Within LDA on r²SCAN+rVV10 geometries, an isolated slab with 6 metal-atom layers built from bulk P21/c ZrO2 in the (100) orientation (with 2 × (O replaced by 2 F) on each face per 28 Å² cell) (remark: not checked against measurements) is found to have a specific surface energy (mean of both faces, relative to the crystal and free HF and H2O at 0 K) of -0.88 J m-2, a formation energy relative to bulk monoclinic P21/c and gas-phase HF and H2O at 0 K of -253.1 meV per cation, an oxygen-to-fluorine substitution energy of the bare film per O replaced by 2 F (reactant HF, byproduct H2O, negative if favorable) of -2.331 eV and a magnitude of the vacuum-level step across the film of 0.00 eV.
a freestanding (001)-oriented Hf0.5Zr0.5O2 thin film 6 cation layers thick, cut from the ferroelectric orthorhombic Pca2_1 phase (polar axis c, Hf and Zr in alternate planes, with 3 H2O taken up on each face and 1 × (H⁺ taken off on the positive face and H⁺ added on the negative face) per 26 Å² cell) was studied in one-shot HSE06 on r²SCAN+rVV10 orbitals and geometries (remark: not checked against measurements), where its specific surface energy (mean of both faces, relative to the crystal and free H2O at 0 K) equals -0.37 J m-2, its energy measured from the monoclinic (P21/c) bulk and a reservoir of free H2O at 0 K equals -35.9 meV per cation and its total energy of the corresponding bulk phase relative to the bulk m-phase (P21/c) equals 66.7 meV per cation.
Within HSE06 on r²SCAN+rVV10 geometries, a freestanding (010)-oriented HfO2 thin film 6 cation layers thick, cut from the ferroelectric orthorhombic Pca2_1 phase (polar axis c, with 2 × (O added as a peroxide) on each face per 26 Å² cell) (remark: not checked against measurements) is found to have a specific surface energy (mean of both faces, relative to the crystal and free O2 at 0 K) of 2.27 J m-2, an energy measured from the monoclinic (P21/c) bulk and a reservoir of free O2 at 0 K of 695.3 meV per cation, a total energy of the corresponding bulk phase relative to the bulk m-phase (P21/c) of 72.4 meV per cation, an oxygen adsorption energy E_ads per adatom in the peroxo configuration, with respect to the clean film and O2 (exothermic if negative) of 0.285 eV, a magnitude of the vacuum-level step across the film of 1.44 eV and an ionisation energy change ΔIE from the bare film (bulk band-edge reference, two-face average) of 1.15 eV.